Calculated properties

Task: estimate the r²SCAN+rVV10 result for a film of Cr(100) on SiC$_{2}$N$_{4}$(100).
Answer: closest atomic contact across the interface 1.97 Å and dipole-induced potential shift at the interface -2.81 eV

Q: What does r²SCAN+rVV10 give for a film of MgF$_{2}$(110) on InP(110)?
A: The work of separation is 0.31 J m⁻², the closest atomic contact across the interface is 2.37 Å and the dipole-induced potential shift at the interface is 0.00 eV.

Task: estimate the r²SCAN+rVV10 result for a film of Sb$_{2}$S$_{3}$(101) on Cu$_{2}$GeS$_{3}$(010).
Answer: work of separation 0.32 J m⁻², closest atomic contact across the interface 2.32 Å and dipole-induced potential shift at the interface -0.60 eV

Q: What does r2SCAN give for the Ru/CdS(10-10) interface?
A: The interfacial energy is 1.34 J m⁻².

Q: What does r2SCAN give for the Sc/CdS(10-10) interface?
A: The interfacial energy is -3.21 J m⁻².

Q: What does r2SCAN give for a-Al$_{2}$O$_{3}$ with a crystalline TiZrC$_{2}$ metal gate, with 4.5 interfacial O atoms per nm² (remark: a learned potential made the glass; this method failed its lab check)?
A: The effective work function (EWF) is 3.621 eV.

Task: estimate the r²SCAN with HSE06 band edges result for the Ir$_{2}$Si/4H-SiC(0001) interface (remark: this method failed its lab check).
Answer: n-SBH 1.86 eV and p-SBH 1.28 eV

Task: estimate the HSE06 result for CdSiAs$_{2}$(110) with an AgInS$_{2}$(110) overlayer (remark: not checked against measurements).
Answer: valence band lineup (AgInS$_{2}$ measured from CdSiAs$_{2}$) -0.72 eV and conduction band lineup (AgInS$_{2}$ measured from CdSiAs$_{2}$) -0.73 eV